Holes in Mg5CdS6 (C2/m) was studied in r2SCAN + SOC, where its Seebeck coefficient at 300 K (doping 1e+18 per cm³) equals 482 μV/K, its Seebeck coefficient at 300 K (doping 1e+19 per cm³) equals 288 μV/K, its Seebeck coefficient at 300 K (doping 1e+20 per cm³) equals 128 μV/K and its Seebeck coefficient at 300 K (doping 1e+21 per cm³) equals 97 μV/K.